Simulation summary

orthorhombic Ti3Pt3PbSi2 (Imm2) by sX-LDA → computed band gap 0.90 eV
trigonal HfSn3SSe7 (P3m1) by r2SCAN+D3(BJ) → computed band gap 0.77 eV
rhombohedral Ag3AuTeSe (R3) by r²SCAN → computed band gap 0.60 eV
rhombohedral NiAuIn2 (R3m) by PBEsol+DMFT → computed band gap 0.00 eV
2H-copper gallium oxide by LAK → computed band gap 1.45 eV; vs lab value: CuGaO2 (phase not stated): optical gap = 3.6 eV (direct absorption edge, at F and L points)
trigonal CsScS2O8 (P-3m1) by HSE06 → computed band gap 6.25 eV
orthorhombic La2AgAu3Si4 (C222) by PBEsol → computed band gap 0.00 eV
tetragonal Ca4GeTe5 (I4/mmm) by HSE06 → computed band gap 1.51 eV
triclinic vanadia (V2O5) (P-1), [100] axis strained uniaxially by -2% by HSE06+D3(BJ) → computed band gap 3.52 eV; vs lab value: unstrained V2O5 (orthorhombic, Pmmn): optical gap = 2.2 eV (single crystal, optical absorption edge)
rhombohedral potassium hydride (KH) (R3m) by WC → computed band gap 3.21 eV
trigonal Nb2CuCS2 (P3m1), (11-20) in-plane biaxial strain of -1.5% by LDA → computed band gap 0.00 eV
CaGaAlS4 (Cmcm) by HSE06 → computed band gap 2.81 eV